Simulation summary

Ga1 N1, Mo in an interstitial position, charge +3, spin 3/2, about Cs symmetry, nucleus: N with 4 Ga at 2.02 to 2.07 Å and 1 Mo at 2.19 Å, 2.19 Å from the atom with the most spin, mean of 2 alike / r2SCAN on HSE06 geometries (remark: in a test radical the isotropic part was over 25% off the all-electron value) / ¹⁴N isotropic hyperfine coupling constant 3.56 MHz / nitrogen-14 anisotropic hyperfine parameter (A∥ − a)/2 -0.87 MHz
cubic BN, antisite N on the B sublattice, charge -1, spin 1/2, about Cs symmetry, nucleus: N with 3 B at 1.48 to 1.51 Å, with the most spin / DD-PBE0 on HSE06 geometries / ¹⁴N isotropic hyperfine coupling constant 69.3 MHz / nitrogen-14 anisotropic hyperfine parameter (A∥ − a)/2 23.7 MHz / e²Qq/h (¹⁴N) -0.53 MHz / spin density integrated over the atom's Voronoi cell 0.403 electrons
Al1 N1, complex formed by a Mg substitutional on Al and a Ti substitutional on Al, charge -1, spin 1/2, about Cs symmetry, nucleus: N with 2 Al at 1.84 Å, 1 Ti at 1.90 Å and 1 Mg at 2.07 Å, 1.9 Å from the atom with the most spin / r2SCAN on HSE06 geometries (remark: in a test radical the isotropic part was over 25% off the all-electron value) / ¹⁴N isotropic hyperfine coupling constant -3.80 MHz / nitrogen-14 anisotropic hyperfine parameter (A∥ − a)/2 -0.50 MHz